Within RPBE, diffusion of Mn along the Cu(111)–β-Si3N4(0001) coincidence boundary (coincidence-site match of 9:1 surface cells, θ = 0°, Si3N4 strain -0.3%, -0.3%) (remark: the same calculation in r2SCAN missed its lab check; an idealized interface) is found to have a minimum activation energy over directions, referenced to bulk diffusion of 0.00 eV.